Q: What does MS-PBEl give for La3Ni2N3P2 (space group I4/mmm) (remark: doubtful: it includes the strain energy of another functional's geometry)?
A: The formation energy is -1.2 eV/atom.

Task: estimate the hybrid DFT (HSE06) result for ordered Ba0.5Sr0.5RhO3 (space group P3m1).
Answer: density of states within about 0.2 eV of the Fermi level 0.229 states/eV per atom

Q: What does r2SCAN+D3(BJ) give for C10H18Br2N4S2Sn (space group P-1)?
A: The longest distance from C to its first shell of neighbours is 1.349 Å.

Task: estimate the SevenNet-0 (machine-learned potential) result for BaCa2Ga4 (space group Immm).
Answer: volume 28 Å³/atom